SiHI [P21/m] by r2SCAN+D4 => volumetric mass density 3.16 g/cm^3, energy above the convex hull of competing phases 61 meV atom⁻¹
HgBi2PbTe4 [R-3m, No. 166] by r2SCAN+rVV10 => volumetric mass density 7.93 g/cm^3, energy above the convex hull of competing phases 41 meV atom⁻¹, cohesive energy 2.62 eV atom⁻¹